Calculated properties

When Ge(Sb) in Ba6PtSb2 (P31m, #157) (1 in 6) is calculated with LDA, the electronic DOS in a window of about ±0.4 eV centered on the Fermi energy is 0.802 states/eV per atom.

When Ge(Si) in calcium silicon nitride (CaSiN2) (I-42d, #122) (1 in 16) is calculated with r2SCAN+D3(BJ)-ATM (remark: doubtful: it includes the strain energy of another functional's geometry), the substitutional energy is 2.64 eV.

When Sr2ScBiO6 (R-3, #148) is calculated with SCAN+rVV10, the calculated electronic band gap is 2.77 eV.

When the (101) surface of PdAgSn4 (P4/mmm, #123) (7.6 Å film) is calculated with PBEsol (remark: doubtful), the electronic DOS in a window of about ±0.2 eV centered on the Fermi energy is 0.379 states/eV per atom.

When the (010) surface of Sr2ZnGeN (P21/m, #11) (9.4 Å film) is calculated with optB88-vdW (remark: doubtful: it includes the strain energy of another functional's geometry), the surface formation energy is 0.99 J m-2.

We ran PBEsol on La6CuSe5 (C2/m, #12) and found that its θD from the mean sound velocity is 246.0 K.

We ran LDA on the (100) surface of MgNiP (P4/nmm, #129) (11.3 Å film) and found that its E_vac − EF is 4.42 eV.

We ran PBEsol on the (100) surface of Y2CuTe (Cmcm, #63) (8.1 Å film) and found that its electronic DOS in a window of about ±0.2 eV centered on the Fermi energy is 0.968 states/eV per atom.

We ran r2SCAN+rVV10 on a sheet of Ge3S2I2 (C2/m) (2 layers) and found that its cleavage energy is 0.30 J m-2.

When C40 chromium disilicide (P6222, #180) is calculated with HSE06, the calculated electronic band gap is 1.23 eV. As measured, CrSi2 (P6222) has a band gap of 0.3 eV (approximate).

When Mn7VB8 (Cc, #9) (far pair) is calculated with PET-OMat-S (machine-learned potential), the E(pair) − E(isolated defects) is 0.027 eV.

When Li2CdCoN2 (Cm) is calculated with SOGGA, the electronic DOS in a window of about ±0.4 eV centered on the Fermi energy is 0.496 states/eV per atom.

We ran HSE06 on the (11-20) surface of ordered Mg0.5Hg0.25Zn0.25Te (P3m1, #156) (9.0 Å film) and found that its calculated direct gap Eg,dir is 2.421 eV.

We ran HSE06 on the (11-20) surface of Ir3Co (P-6m2) (4.0 Å film) (remark: doubtful) and found that its E_vac − EF is 4.75 eV.

When Ti2CoPd (P4/mmm, #123) is calculated with PBEsol, the V/N is 13.8 Å^3/atom.

We ran r2SCAN+D4 on H(i)^× in Ga9NAs8 (P31m, #157) (36-atom cell, from the pure elements) and found that its energy of formation is 0.58 eV.